[rev-vdW-DF2] O diffusion in θ-CuAl2 toward the Al-terminated (001) surface, weakest-bound of 4 O adatoms per supercell (5.5 atoms/nm²), from its preferred site 2.15 to 5 Å below the surface to its preferred subsurface site in the top 2.15 Å, others still adsorbed (remark: not checked against measurements; not the effective barrier, as the route passes a lower minimum that would trap the atom): saddle-point energy relative to the initial site, ZPE not included = 1.22 eV
[BEEF-vdW on rescaled rev-vdW-DF2 geometries] penetration of atomic oxygen into the silicon-terminated (110) surface of Mo3Si, 1.5 O/nm², most stable site at depth ≤ 2.15 Å → most stable site at 2.15–4.3 Å depth (remark: not checked against measurements; not the effective barrier, as the route passes a lower minimum that would trap the atom): saddle-point energy relative to the initial site, ZPE not included = 0.67 eV